crystal  space group  method  bulk modulus [GPa]
OsRh₃₁Ge₁₆  Pm  r2SCAN  223
Ba2H2Te  I4/mmm  r2SCAN+rVV10  34
Er₈Os₅Ag₃  Pm3̄m  r2SCAN  121
Sr₄As₂O  I4/mmm  r2SCAN+rVV10  53
alpha-lithium boron nitride  -  r2SCAN  75
Ca2Pt3O8  R-3m  r2SCAN  133
Sr₇CuTa₄V₄O₂₄  P1  r2SCAN+U  154
ZnW₂O₆  Pmn2₁  r2SCAN+U  159
Ba₂Pt₂In  C2/c  r2SCAN  58
Heusler Pd2MnGe  Fm-3m  r2SCAN  148
LaPb₇  P4/mmm  r2SCAN  46
LiZn₈Zr₉N₁₈  P3m1  r2SCAN  183
Rb₈PbBr₇  P4̄3m  r2SCAN+rVV10  14
Yb₄Ir₇As₆  Im3̄m  r2SCAN  161
MgZr₄C₂N₃  Immm  r2SCAN  226
Ce₃Ru₂ZnN  Fd3̄m  PBEsol  133